* CdHgGeSiP4 (space group I-4): PBEsol transverse elastic wave velocity in the polycrystal 2.766 km/s, Θ_D (elastic) 330.0 K
* HfTi3Zr8N4 (space group C2/m): SevenNet-l3i5 (machine-learned potential) transverse elastic wave velocity in the polycrystal 2.753 km/s, Θ_D (elastic) 356.0 K
* ZnCu2Ag12 (space group Immm): MACE-MPA-0 (machine-learned potential) transverse elastic wave velocity in the polycrystal 1.554 km/s, Θ_D (elastic) 202.8 K
* MgZn3Ag2F10 (space group Cm): PBEsol transverse elastic wave velocity in the polycrystal 2.007 km/s, Θ_D (elastic) 287.9 K
* Na2CdBrCl3 (space group Amm2): PBEsol transverse elastic wave velocity in the polycrystal 1.795 km/s, Θ_D (elastic) 201.8 K
* CuAgSi4P6 (space group Cm): PBEsol transverse elastic wave velocity in the polycrystal 3.689 km/s, Θ_D (elastic) 464.3 K
* Zr2Ti2MoC4 (space group Cm): MACE-MPA-0 (machine-learned potential) transverse elastic wave velocity in the polycrystal 4.575 km/s, Θ_D (elastic) 649.0 K
* Mg5STe2Se2 (space group Cm): PET-MAD-S 1.6 (machine-learned potential) transverse elastic wave velocity in the polycrystal 2.225 km/s, Θ_D (elastic) 244.0 K
* Na2LaSbS4 (space group P2/m): HSEsol transverse elastic wave velocity in the polycrystal 2.657 km/s, Θ_D (elastic) 306.5 K
* Pd4Pt2CoAl2 (space group Cm): PET-OMat-S (machine-learned potential) transverse elastic wave velocity in the polycrystal 2.074 km/s, Θ_D (elastic) 285.0 K
* ordered Ru5Si0.5Ge0.5 (space group C2/m): PET-MAD-S 1.6 (machine-learned potential) transverse elastic wave velocity in the polycrystal 3.034 km/s, Θ_D (elastic) 423.7 K
* Ti2MoWAg6Al6 (space group Fmmm): PET-OMAD-S (machine-learned potential) transverse elastic wave velocity in the polycrystal 2.147 km/s, Θ_D (elastic) 286.5 K
* Zr8Ga2BC (space group P422): MACE-MPA-0 (machine-learned potential) transverse elastic wave velocity in the polycrystal 2.493 km/s, Θ_D (elastic) 315.8 K
* Ba2Ga2SnGeSb6 (space group Pm): PET-OMat-S (machine-learned potential) transverse elastic wave velocity in the polycrystal 1.486 km/s, Θ_D (elastic) 154.4 K
* Sr4Ag3AuBi4 (space group P-43m): AM05 transverse elastic wave velocity in the polycrystal 1.617 km/s, Θ_D (elastic) 173.1 K
* ScIn3GaN5 (space group Imm2): PBEsol transverse elastic wave velocity in the polycrystal 2.965 km/s, Θ_D (elastic) 407.6 K